Calculated properties

| Compound | Space group | Case | Method | Result |
|---|---|---|---|---|
| PbBrI | R-3m | +2% biaxial strain in the (0001) plane, other dimensions held | HSE06+D3 | calculated minimum direct band gap 3.097 eV; E_strained − E_unstrained 3.156 meV per atom; average in-plane stress (σ_xx + σ_yy)/2 (tensile > 0) 0.642 GPa |
| Lu2TeS | R3m | - | PBEsol | bulk modulus B_0 90 GPa |
| La6Te4SO | C2/m | - | r2SCAN | volume 29.5 Å³/atom |
| InV2N | R-3m | - | PBEsol | elastic stiffness constant C13 111.1 GPa; elastic stiffness constant C33 279.7 GPa; elastic stiffness constant C44 51.93 GPa; free-carrier plasma energy averaged over all directions 4.834 eV; ab-plane unscreened plasma frequency 4.812 eV; ħω_p,c 4.877 eV |